Si-terminated MoSi2(10-11) slab (hexagonal bulk structure) with MoCl adsorbed
functional: rev-vdW-DF2
remark: this method missed its lab check
ΔEf (vs. Mo(s), HCl(g), H2(g)): -1.01 eV

As substituting for Si at the Σ5 (001) twist grain boundary in diamond-cubic Si, charge state +1, one solute atom per 1.48 nm²
functional: DD-PBE0
remark: not checked against measurements; no finite-size charge correction
solute binding energy at the most stable site relative to a substitutional site in bulk Si, negative if bound: -0.24 eV

cubic In2O3, Ni substitutional on In, charge +1, on the In site with 6 O at 2.18 Å, atom: O with 1 Ni at 1.94 Å and 3 In at 2.21 to 2.27 Å, 1.9 Å from the defect
functional: r2SCAN ΔSCF
remark: such values missed their lab check
ΔEB(O 1s) relative to the perfect crystal: 0.32 eV
O 1s initial-state CLS vs. defect-free bulk: 0.81 eV
core-hole screening component of the oxygen 1s XPS chemical shift vs. the defect-free crystal: -0.49 eV

short-circuited VN(110)/wurtzite AlN(0001)/VN(110) capacitor, tFE = 8 cation layers, B1-VN strained to the FE lattice, abrupt monodomain model, layer 1 at the interface P points away from
functional: r2SCAN+rVV10
remark: not checked against measurements; the electrode is strained by up to 7.3%; an electrode reconstructed
mean net Bader charge on the cations of cation layer 1: 2.40 e
mean net Bader charge on the cations of cation layer 2: 2.40 e
mean net Bader charge on the cations of cation layer 3: 2.40 e
mean net Bader charge on the cations of cation layer 4: 2.40 e
mean net Bader charge on the cations of cation layer 5: 2.40 e
mean net Bader charge on the cations of cation layer 6: 2.40 e

amorphous Ga2O3, Ga atom (neighbours O at 1.80, 1.89, 1.90 and 1.91 Å; nearest metal Ga at 2.89 Å; 2.92 Å from the defect) at interstitial H (charge 0; as unbonded H; nearest metals Ga at 2.6 Å, Ga at 2.9 Å, Ga at 2.9 Å, Ga at 2.9 Å and Ga at 3.0 Å)
functional: HSE06 on r2SCAN geometries
remark: a learned potential made the glass; the structure isn't a minimum in HSE06; this method's Ga and In couplings were 30 to 70% too small in two measured radicals; the isotropic part lacks core polarization; this form is never the stable one in HSE06
Fermi contact term of the ⁶⁹Ga nucleus: -14.8 MHz
⁶⁹Ga principal hyperfine coupling (smallest in magnitude): -14.1 MHz
intermediate-magnitude principal value of the ⁶⁹Ga hyperfine tensor: -15.0 MHz
principal ⁶⁹Ga hyperfine coupling constant of largest magnitude: -15.3 MHz

AlI adsorbate on Mo(111)
functional: detailed balance with unit sticking on rev-vdW-DF2
remark: this method missed its lab check on binding energies
log₁₀ of the desorption rate coefficient in s⁻¹ at 200 °C: -23.8
log₁₀ of the desorption rate coefficient in s⁻¹ at 300 °C: -16.8
log₁₀ of the desorption rate coefficient in s⁻¹ at 400 °C: -12.0

amorphous SiO2 with one OH group per six Si atoms (Si36O75H6 model), reaction Si-O + HF → Si-F + H-O of one molecule with one Si-O bond, at one 1.62 Å bond picked for a low product, with the attacked Si bonded to 4 O, and the leaving O to 2 Si at an angle of 138° to the bond, at the transition state
functional: r2SCAN+rVV10
remark: the glass is a bond-switching model
q_Bader(attacked Si): 3.26 e
Bader effective charge of the departing O atom: -1.57 e
Bader charge of the fluorine from the molecule: -0.79 e
transferred-H Bader charge: 0.69 e

an O vacancy near the interface of SiO2 on the polar faces of Al0.25Ga0.75N, 1.0 Å into the amorphous SiO2 from interface 1, the metal face, (0001), of Al0.25Ga0.75N against SiO2, total charge 0, reaction: the O vacancy + H2 → 2 H on its cations
functional: HISS + transition-state theory with a kT/h prefactor
remark: one path at one site in one model; not checked against measurements
base-10 logarithm of the reverse rate constant (s⁻¹) including zero-point energy at 125 °C: -6.0
base-10 logarithm of the reverse rate constant (s⁻¹) including zero-point energy at 400 °C: 1.9

amorphous InGaZnO4 of low density (4.75 g/cm³), Ga atom (bonded to 4 O; 3.64 Å from the defect) at an O vacancy holding one H (charge -1; as H on metal; the missing O was bonded to 2 In and 1 Zn; nearest metals In at 2.1 Å, In at 2.1 Å, Zn at 2.2 Å, Zn at 2.7 Å and Zn at 3.6 Å)
functional: HSE06 on r2SCAN geometries
remark: such values missed their lab check; a learned potential made the glass; metals trap two of the electrons, and in HSE06 such forms are almost never as stable as charge +1
⁷¹Ga quadrupole coupling C_Q (eQV_zz/h): 16.9 MHz

zinc-blende GeSi (F-43m, No. 216), Au substitutional on Ge
functional: r2SCAN
remark: this charge state isn't settled
Bader charge of the Au atom in charge state +1: -1.15 e

an adatom of Bi on free-standing monolayer 1T-SnS2
functional: HSE06
remark: depends on the cell's size; not checked against measurements
binding energy of the free neutral atom to the sheet (positive if bound): 0.56 eV

perovskite SrZrO3, (001) film at +3% biaxial strain, space group Pnma, pseudocubic axes a ≤ b
functional: PBEsol
remark: not checked against measurements
unit cell parameter a: 4.212 Å
b-axis length: 4.212 Å
unit-cell dimension c: 4.014 Å
V/Z: 71.22 Å³
mean octahedron–anion–octahedron bond angle: 156.3 °

amorphous Ta2O5 surface with an OH density of 4.7 nm⁻², dimethylbis(methylcyclopentadienyl)hafnium adsorbed, 1.27 nm² periodic slab model
functional: ωB97M-V//r2SCAN+rVV10
remark: not checked against measurements; one patch of a glass that a learned potential made; the slab has a lower form
molecular ΔE_ads (negative for binding): -1.55 eV

amorphous organosilicate dielectric (SiCOH) averaging 0.67 methyl groups per silicon atom (simulated as Si27C18O45H54), one NO molecule, single-cell bottleneck, center-to-nearest-atom distance 1.74 Å in the pristine glass, closest approach 2.51 Å between O and H
functional: PBE0-D3(BJ) on r2SCAN+rVV10 geometries
remark: not checked against measurements; the glass is a bond-switching model; the search can miss sites where the gas takes an electron or reacts; what the saddle joins is unconfirmed; the top is approximate, as no saddle converged
permeation barrier (highest point on the lowest-barrier path through the glass, relative to the free gas): -0.08 eV

amorphous In-Zn-O with In:Zn = 1:1, O atom (bonded to 2 In and 2 Zn; 2.54 Å from the defect) at an O vacancy holding one H (charge +1; as H on metal; the missing O was bonded to 4 In; nearest metals In at 2.1 Å, In at 2.2 Å, In at 2.2 Å, In at 2.4 Å and Zn at 3.5 Å)
functional: HSE06 on r2SCAN geometries
remark: such values missed their lab check; a learned potential made the glass
C_Q(¹⁷O): -1.88 MHz

clean Cu(111), bis(cyclopentadienyl)cobalt adsorbed, 0.88 nm² periodic slab model
functional: r2SCAN+rVV10
dipole moment change per cell upon adsorption (positive end outward = positive): 0.98 e Å
adsorption-induced change in work function, ΔW: -2.00 eV
adsorption-energy ZPE correction: 0.04 eV
ΔS_ads (harmonic, 250 °C, 1 bar): -173 J/(mol K)